DD-PBE0 on HSE06 geometries predicts that the yttrium–boron complex (YAl–BAl) in AlN (net charge -1, electron spin 1/2, roughly Cs local symmetry) has a net unpaired spin on all aluminum atoms combined of 0.28 electrons, a net unpaired spin on all boron atoms combined of 0.43 electrons, a net unpaired spin on all nitrogen atoms combined of 0.27 electrons and a net unpaired spin on all yttrium atoms combined of 0.02 electrons.
HSE06 hybrid DFT predicts that the silicon–nitrogen complex (SiAl–NO) in α-Al<sub>2</sub>O<sub>3</sub> (+1 charge state, S = 1/2, symmetry close to C1) has a net unpaired spin on all aluminum atoms combined of 0.02 electrons, a net unpaired spin on all nitrogen atoms combined of 0.82 electrons, a net unpaired spin on all oxygen atoms combined of 0.16 electrons and a net unpaired spin on all silicon atoms combined of 0.00 electrons.